3C-GaP, Ga-site vacancy, overall spin moment 3 μB when the defect charge is 0, 2 μB when it is -1 by DFT-HSE06 (remark: the spin is unsure; such values missed their lab check) -> full width at half maximum of the emission band at 0 K for electron capture at charge 0 0.17 eV, PL FWHM (0 K, hole capture, initial charge -1) 0.14 eV
alpha-quartz SiO2 (P3_221), oxygen divacancy, overall spin moment 0 μB when the defect charge is +2, 1 μB when it is +1 by DFT-HSE06 (remark: one charge is never the lowest (negative U); an unsure charge correction; such values missed their lab check) -> PL FWHM (0 K, hole capture, initial charge +1) 0.66 eV
rutile SnO2, Zn dopant on a Sn site, overall spin moment 2 μB when the defect charge is 0, 1 μB when it is -1 by HISS (remark: the same atoms are lower as another defect; such values missed their lab check) -> full width at half maximum of the emission band at 0 K for electron capture at charge 0 0.54 eV
monoclinic HfO2 (P2_1/c), La dopant on a Hf site complexed with the Cu interstitial, overall spin moment 1 μB when the defect charge is -1, 0 μB when it is -2 by DFT-HSE06 (remark: one charge is never the lowest (negative U); the host also self-traps holes; such values missed their lab check) -> PL FWHM (0 K, hole capture, initial charge -2) 0.50 eV
alpha-Al2O3, C dopant on an O site, total magnetization (μB): 0 for q = +6, 1 for q = +5, metastable minimum for q = +5 by DD-r2SCAN (remark: it has rearranged away from the named sites; one charge is never the lowest (negative U); the same atoms are lower as another defect; an unsure charge correction; such values missed their lab check) -> full width at half maximum of the emission band at 0 K for electron capture at charge +6 0.75 eV, PL FWHM (0 K, hole capture, initial charge +5) 0.73 eV
wurtzite AlN, Hf dopant on an Al site complexed with a N-site vacancy, overall spin moment 1 μB when the defect charge is -1, 0 μB when it is -2 by DFT-HSE06 (remark: such values missed their lab check) -> PL FWHM (0 K, hole capture, initial charge -2) 0.50 eV
zinc-blende AlAs (F-43m), O on As's site, net spin 0 μB at charge +1 and 1 μB at charge 0 by DD-r2SCAN (remark: such values missed their lab check) -> full width at half maximum of the emission band at 0 K for electron capture at charge +1 0.15 eV, PL FWHM (0 K, hole capture, initial charge 0) 0.27 eV
bixbyite In2O3 (Ia-3), Hg dopant on an In site, In site with 6 O ligands, mean bond length 2.19 Å, net spin moment 1 μB when the charge is 0 and 0 μB when it is -1 by HISS (remark: the host also self-traps holes; such values missed their lab check) -> PL FWHM (0 K, hole capture, initial charge -1) 0.44 eV
zinc-blende GaAs, As-on-Ga antisite complexed with a Ga-site vacancy, overall spin moment 2 μB when the defect charge is +1, 1 μB when it is 0 by HISS (remark: the same atoms are lower as another defect; the spin is unsure; such values missed their lab check) -> full width at half maximum of the emission band at 0 K for electron capture at charge +1 0.14 eV
wurtzite GaN (P6_3mc), B dopant on a Ga site complexed with a N-site vacancy, overall spin moment 0 μB when the defect charge is +3, 1 μB when it is +2 by DFT-HSE06 (remark: one charge is never the lowest (negative U); such values missed their lab check) -> full width at half maximum of the emission band at 0 K for electron capture at charge +3 0.41 eV
β-Si3N4 (P63/m), Al on Si's site next to Si on N's site, on the N site with 3 Si neighbours at a mean 1.73 Å, net spin 1 μB at charge +3 and 0 μB at charge +2, in a metastable form at charge +2 by DD-r2SCAN (remark: one charge is never the lowest (negative U); such values missed their lab check) -> full width at half maximum of the emission band at 0 K for electron capture at charge +3 0.68 eV
beta-Ga2O3, Co dopant on a Ga site, Ga site with 6 O ligands, mean bond length 2.00 Å, net spin moment 1 μB when the charge is +1 and 0 μB when it is 0 by DFT-HSE06 (remark: the spin is unsure; such values missed their lab check) -> full width at half maximum of the emission band at 0 K for electron capture at charge +1 0.51 eV
diamond cubic Si, Ge substitutional complexed with the Cu interstitial, overall spin moment 0 μB when the defect charge is +1, 1 μB when it is 0 by DFT-r2SCAN (remark: depends on the cell's size; such values missed their lab check) -> full width at half maximum of the emission band at 0 K for electron capture at charge +1 0.04 eV, PL FWHM (0 K, hole capture, initial charge 0) 0.04 eV
cubic Y2O3 (Ia-3), Hf dopant on an Y site, Y site with 6 O ligands, mean bond length 2.28 Å, net spin moment 1 μB when the charge is 0 and 0 μB when it is -1, metastable geometry at charge -1 by DD-r2SCAN (remark: a lower electronic state was found; the host also self-traps holes; such values missed their lab check) -> PL FWHM (0 K, hole capture, initial charge -1) 0.50 eV
HfZrO4 (Pc), C dopant on an O site, on the O sublattice with 2 Hf and 2 Zr neighbours, average bond length 2.19 Å, total magnetization 0 μB for q = +4 and 1 μB for q = +3, in a metastable structure at q = +4 by HISS (remark: it has rearranged away from the named sites; the host also self-traps holes; such values missed their lab check) -> PL FWHM (0 K, hole capture, initial charge +3) 0.60 eV
4H-SiC (P63mc), Sc on Si's site next to a vacancy of C, on the hexagonal site of C and the quasi-cubic site of Si, net spin 1 μB at charge 0 and 0 μB at charge -1 by DFT-HSE06 (remark: the spin is unsure; such values missed their lab check) -> full width at half maximum of the emission band at 0 K for electron capture at charge 0 0.36 eV, PL FWHM (0 K, hole capture, initial charge -1) 0.39 eV
monoclinic ZrO2 (P21/c), interstitial C, net spin 1 μB at charge -1 and 0 μB at charge -2, in a metastable form at charge -2 by DD-r2SCAN (remark: one charge is never the lowest (negative U); the host also self-traps holes; such values missed their lab check) -> PL FWHM (0 K, hole capture, initial charge -2) 0.57 eV
cubic diamond (C), W substitutional, overall spin moment 0 μB when the defect charge is -2, 1 μB when it is -3 by DD-r2SCAN (remark: an unsure charge correction; such values missed their lab check) -> PL FWHM (0 K, hole capture, initial charge -3) 0.11 eV
rock-salt MgO, Co dopant on a Mg site, total magnetization (μB): 2 for q = +1, 3 for q = 0, metastable minimum for q = +1 by DFT-HSE06 (remark: a lower electronic state was found; such values missed their lab check) -> full width at half maximum of the emission band at 0 K for electron capture at charge +1 0.81 eV
InGaZnO4 (P2/m), Ga-on-Zn antisite complexed with a Zn-site vacancy, cation-ordered structure, total magnetic moment 1 μB for q = 0 and 0 μB for q = -1 by DFT-HSE06 (remark: one charge is never the lowest (negative U); such values missed their lab check) -> full width at half maximum of the emission band at 0 K for electron capture at charge 0 0.51 eV
diamond-cubic Ge (Fd-3m), S on Ge's site next to Sn on Ge's site, net spin 0 μB at charge +2 and 1 μB at charge +1 by HISS (remark: such values missed their lab check) -> full width at half maximum of the emission band at 0 K for electron capture at charge +2 0.05 eV, PL FWHM (0 K, hole capture, initial charge +1) 0.06 eV
BN (F-43m), Fe dopant on a B site, total magnetization (μB): 4 for q = +1, 5 for q = 0, metastable minimum for q = +1 by DFT-HSE06 (remark: a lower electronic state was found; such values missed their lab check) -> full width at half maximum of the emission band at 0 K for electron capture at charge +1 0.56 eV
A-La2O3, Ti dopant on a La site, total magnetization (μB): 1 for q = 0, 0 for q = -1, metastable minimum for q = -1 by DFT-HSE06 (remark: a lower electronic state was found; the host also self-traps holes; such values missed their lab check) -> PL FWHM (0 K, hole capture, initial charge -1) 0.49 eV